Simulation summary

[DFT (r2SCAN)] tetragonal RuSc2Te2 [I-42d, no. 122]: energy of formation = -1.0 eV per atom
[the study of a magnetic slab (r2SCAN)] Ta2Mn2Co3NiSb4 [C2]: rise of the most magnetic element's moment at the face = 0.02 μB
[DD-RSH-CAM with spin-orbit coupling] triclinic GeLiSSe [P-1, no. 2]: calculated excess of the least direct gap over the band gap by DD-RSH-CAM = 0.00 eV
[hybrid DFT (HSE06)] hexagonal Cl9KNb2 [P6_3/mmc, no. 194]: calculated band gap = 1.5 eV
[r2SCAN+rVV10] orthorhombic SScSe [Pnma, no. 62]: volume = 24 Å³ per atom
[DFT (r2SCAN)] Co4PtB3 [I4/mcm]: volume = 9 Å³ per atom
[DFT (r2SCAN)] (110)-oriented tetragonal AlO6W2 surface [P4_2/mnm, no. 136], slab: large: adsorption energy of H by r2SCAN = -0.13 eV
[r2SCAN+U] cubic CeNi16O32Si7 [P-43m, no. 215]: volume = 10 Å³ per atom
[DFT (r2SCAN)] (11-20)-oriented rhombohedral MoN3NbTi surface [R3c, no. 161]: surface energy = 2.2 J/m²
[DFT (r2SCAN)] hexagonal BiPbPt [P-62m, no. 189]: net moment = 0.0 μB per atom
[a learned potential, on a structure that the potential relaxed and DFT didn't] triclinic AgLa7Ni8O32 [P1, no. 1]: volume by a learned potential, on a structure that it relaxed and DFT didn't = 12.80 Å³ per atom, formation energy by a learned potential, on a structure that it relaxed and DFT didn't = -1.661 eV per atom, energy above rivals by a learned potential, on a structure that it relaxed and DFT didn't = 245 meV per atom
[DD-r2SCANH with spin-orbit coupling] tetragonal lead monoxide [P4/nmm, no. 129]: excess of the least direct gap over the band gap by DD-r2SCANH = 0.69 eV